According to HSEsol, rhombohedral ScRh4In3 [#166] (+4.5% shear strain between [1-100] and [0001]) has a computed VBM–CBM gap of 0.0 eV.
According to HSE06+D3(BJ), triclinic Te2O3F2 [#2] has a computed VBM–CBM gap of 4.7 eV.